- thermal ALD of WSi2 on Si-terminated tetragonal WSi2(112) from WF6, then SiH3CH3, doses: 10 Pa for 2 s then 100 Pa for 10 s, with 5 s purges: a mean-field microkinetic model on optB88-vdW//rev-vdW-DF2 (worse than guessing on published processes) (remark: this model missed its lab check; some by-products' volatility is assumed; saturation is unsure, as dense layers rebuild the surface; self-limited growth, off the film's composition, with solid WC favoured; not yet steady) net growth per cycle (GPC) of Si at 200 °C 0.00 atoms/nm², net growth per cycle (GPC) of W at 200 °C 0.17 atoms/nm²
- TiSi2 growth on the Si-terminated (111) surface of C54-phase TiSi2 by thermal ALD (TiI4 first, SiH3CH3 second), doses: 10 Pa for 2 s then 100 Pa for 10 s, with 5 s purges: a mean-field microkinetic model on rev-vdW-DF2 (worse than guessing on published processes) (remark: this model missed its lab check; saturation is unsure, as dense layers rebuild the surface; no growth of TiSi2, with solid C favoured; that may be false, as this functional puts deposition too far uphill; not yet steady) net growth per cycle (GPC) of Si at 200 °C 0.00 atoms/nm², net growth per cycle (GPC) of Ti at 200 °C 0.00 atoms/nm²
- thermal ALD process for TaSi2 with TaCl5 as the first precursor and Si2H6 as the second reactant on Si-terminated TaSi2(10-12), doses: 10 Pa for 2 s then 100 Pa for 10 s, with 5 s purges: a mean-field microkinetic model on rev-vdW-DF2 (worse than guessing on published processes) (remark: this model missed its lab check; some by-products' volatility is assumed; saturation is unsure, as dense layers rebuild the surface; self-limited growth) net growth per cycle (GPC) of Si at 300 °C 2.5 atoms/nm², net growth per cycle (GPC) of Ta at 300 °C 1.2 atoms/nm²
- thermal ALD of TiSi on Si-terminated TiSi(210) (axes b < c < a) from TiI4, then SiH4, then H2, doses: 10 Pa for 2 s then 100 Pa for 10 s then 100 Pa for 10 s, with 5 s purges: a mean-field microkinetic model on optB88-vdW//rev-vdW-DF2 (worse than guessing on published processes) (remark: this model missed its lab check; some by-products' volatility is assumed; no growth of TiSi; that may be false, as this functional puts deposition too far uphill) net growth per cycle (GPC) of Si at 100 °C 0.00 atoms/nm², net growth per cycle (GPC) of Ti at 100 °C 0.00 atoms/nm², net growth per cycle (GPC) of Si at 200 °C 0.00 atoms/nm², net growth per cycle (GPC) of Ti at 200 °C 0.00 atoms/nm², net growth per cycle (GPC) of Si at 300 °C 0.00 atoms/nm², net growth per cycle (GPC) of Ti at 300 °C 0.00 atoms/nm²